First-principles data

Crystal; Symmetry; Case; Theory; Result
ThNF (thorium nitride fluoride); R-3m; gap: G0W0, wavelength: 589, thickness: 500; r²SCAN; calculated Kane energy parameter of the lowest vertical band-to-band transition 0.04 eV
RbNaFe2O4; Ama2; -; GGA-PBE; magnetic moment per atom 0.0 μB/atom